Simulation summary

[hybrid DFT (HSE06)] zinc-blende SiGe (space group F-43m), (P_{Si}–V_{Si}) defect complex, ordered-alloy cell, N↑ − N↓ equivalent to 0 μB with defect charge +1 and 1 μB with defect charge 0 (remark: the same atoms are lower as another defect; the spin is unsure; such energies were too low in their lab check): classical (Franck-Condon) emission energy for radiative electron capture at charge +1 = 0.82 eV, optical ionization energy (vertical) for electron detrapping from charge 0 = 1.03 eV, vertical PL energy, valence band hole captured by the defect at q = 0 = 0.06 eV, vertical valence-band-to-defect transition energy, initial charge +1 = 0.27 eV